First-principles data

intermetallic YPd$_{2}$Sn$_{4}$ in Pnma, No. 62 was studied in DFT (r2SCAN), where its mean Bader basin volume (Y) equals 17.1 Å³, its mean Bader basin volume (Pd) equals 21.3 Å³ and its mean Bader basin volume (Sn) equals 24.1 Å³.